First-principles data

Task: estimate the ωB97M-V//ωB97X-D3(BJ) result for the gas-phase reaction WHCl⁻ → WH + Cl⁻ (remark: not checked against measurements).
Answer: D(0 K) 2.21 eV

Task: estimate the ωB97M-V//ωB97X-D3(BJ) result for the dissociation of gas-phase MoOFCl⁺ into MoFCl⁺ and O (remark: not checked against measurements).
Answer: D(0 K) 5.86 eV

Q: What does ωB97M-V//ωB97X-D3(BJ) give for the gas-phase dissociation Co(acac)3⁻ → Co(acac)2⁻ + acac (acac: acetylacetonato) (remark: not checked against measurements; a ground state's spin is unsure)?
A: The D(0 K) is 3.95 eV.

Q: What does ωB97M-V//ωB97X-D3(BJ) give for the gas-phase dissociation MgCl(OiPr)⁻ → MgCl⁻ + OiPr (remark: not checked against measurements)?
A: The D(0 K) is 3.12 eV.

Q: What does ωB97M-V//ωB97X-D3(BJ) give for the gas-phase dissociation SiCl2(NEtMe)⁻ → SiCl2⁻ + NEtMe (remark: not checked against measurements)?
A: The D(0 K) is 3.41 eV.

Q: What does ωB97M-V//ωB97X-D3(BJ) give for Br atom loss from gas-phase CBr₃⁻ to give CBr₂⁻ (remark: not checked against measurements)?
A: The D(0 K) is 2.64 eV.

Q: What does ωB97M-V//ωB97X-D3(BJ) give for the dissociation of gas-phase PF₂Cl⁺ into PF₂⁺ and Cl (remark: not checked against measurements)?
A: The D(0 K) is 1.78 eV.

Task: estimate the ωB97M-V//ωB97X-D3(BJ) result for the gas-phase dissociation LuMe⁺ → Lu⁺ + CH3 (remark: not checked against measurements).
Answer: D(0 K) 1.86 eV

Task: estimate the ωB97M-V//ωB97X-D3(BJ) result for the gas-phase dissociation BH(OH)2⁺ → B(OH)2⁺ + H (remark: not checked against measurements).
Answer: D(0 K) 0.04 eV

Task: estimate the ωB97M-V//ωB97X-D3(BJ) result for I atom loss from gas-phase CClBrI₂⁻ to give CClBrI⁻ (remark: not checked against measurements).
Answer: D(0 K) 1.16 eV

Task: estimate the ωB97M-V//ωB97X-D3(BJ) result for F atom loss from gas-phase RuF(NH₂)⁻ to give Ru(NH₂)⁻ (remark: not checked against measurements; a ground state's spin is unsure; spin-contaminated).
Answer: D(0 K) 5.81 eV

Q: What does ωB97M-V//ωB97X-D3(BJ) give for the SnCl₂ + H⁺ dissociation channel of isolated SnHCl₂⁺ (remark: not checked against measurements)?
A: The D(0 K) is 6.29 eV.